Computed values

At the r2SCAN meta-GGA level, an In atom (bonded to 4 O; to 6 O without the defect; 2.31 Å from the defect) at an O vacancy holding one H (charge -1; as H on metal; the missing O was bonded to 3 In and 1 Ga; nearest metals Zn at 1.4 Å, In at 1.8 Å, In at 2.3 Å, Ga at 3.0 Å and Ga at 3.5 Å) in reduced-density amorphous InGaZnO4 (ρ = 5.53 g cm⁻³) (remark: not checked against measurements; a learned potential made the glass; metals trap two of the electrons, and in HSE06 such forms are almost never as stable as charge +1; includes a lasting rearrangement of the glass; without the cell's charged background, about 0.2 eV higher per unit of positive charge; with the core hole its sign may differ) shows a ΔEB(In 1s, initial state) with respect to the pristine-film In average of 0.50 eV and an In 1s binding energy shift without final-state effects, relative to the same atom in the absence of the defect of 0.53 eV.